r²SCAN predicts that Ca2Zn2Sn3 (space group Cmcm) has a calculated band gap in the presence of spin-orbit coupling of 0.00 eV.

HSE predicts that Hg2TeSe (space group R3m, #160) has a calculated band gap in the presence of spin-orbit coupling of 0.00 eV.

r²SCAN gives BaPtIn4 (space group Pmma, #51) a calculated band gap in the presence of spin-orbit coupling of 0.00 eV.

r²SCAN gives Sc2WMn3 (space group C2/m, #12) a calculated band gap in the presence of spin-orbit coupling of 0.00 eV.

r²SCAN predicts that CoPd2Pt9 (space group P4/mmm) has a calculated band gap in the presence of spin-orbit coupling of 0.00 eV.

r²SCAN predicts that Co2ZrSn (space group P6_3/mmc, #194) has a calculated band gap in the presence of spin-orbit coupling of 0.00 eV.

r²SCAN gives Hf2PdN (space group Cmcm, #63) a calculated band gap in the presence of spin-orbit coupling of 0.00 eV.

r²SCAN predicts that SrSn (space group Pnma, #62) has a calculated band gap in the presence of spin-orbit coupling of 0.00 eV.